Computed values

Crystal  Method  Remark  BDE at 0 K [eV]
gas-phase dissociation YH(NMe2)2 → YH(NMe2) + NMe2  CCSD(T)//ωB97X-D3(BJ)  not checked against measurements  3.78
the gas-phase dissociation GaMe3(SMe2) → GaMe3 + Me2S  CCSD(T)//ωB97X-D3(BJ)  not checked against measurements  0.58